Within r2SCAN+rVV10, CaRh2B2(111) (space group Fddd) is found to have an E_vac − E_F of 3.4 eV.

Sr2Pt2In(11-1) (space group C2/c) was studied in r²SCAN, where its E_vac − E_F equals 3.0 eV.

Within r2SCAN+rVV10, V2CN(10-10) (space group P6_3/mmc) is found to have an E_vac − E_F of 4.5 eV.

Within PBE, IrBe(010) (space group Cmcm) is found to have an E_vac − E_F of 5.0 eV.

The (110) surface of B2 RuGa (space group Pm-3m) was studied in r²SCAN, where its E_vac − E_F equals 4.7 eV.

Within r²SCAN, La2CuGaSi(010) (space group Cmcm) is found to have an E_vac − E_F of 2.5 eV.

Within PBE, NaCl-type lanthanum phosphide(100) is found to have an E_vac − E_F of 3.7 eV.

Within r²SCAN, Tl2Pb5Bi2Te10(0001) (space group R-3m) is found to have an E_vac − E_F of 5.5 eV.

Within r²SCAN, rutile tantalum dioxide(110) is found to have an E_vac − E_F of 3.7 eV.

Within r²SCAN, AcPd2In(101) (space group Pnma) is found to have an E_vac − E_F of 2.8 eV.

cubic Laves phase HfW2(100) was studied in r²SCAN, where its E_vac − E_F equals 4.0 eV.

Within r²SCAN, PrAuSi(0001) (space group P6_3/mmc) is found to have an E_vac − E_F of 1.9 eV.

Within PBE, C49 titanium disilicide(010) (space group Cmcm) is found to have an E_vac − E_F of 4.2 eV. As measured, TiSi2 (Fddd) has a work function of 3.95 eV.

Within r2SCAN+rVV10, the (001) surface of Ba2ScAgSi2 (space group P-4m2) is found to have an E_vac − E_F of 1.9 eV.

La3Ni4Si4(001) (space group I4/mmm) (no spin) was studied in r2SCAN+rVV10, where its E_vac − E_F equals 2.5 eV.

A15 Mo3Ge(211) was studied in r²SCAN, where its E_vac − E_F equals 4.2 eV.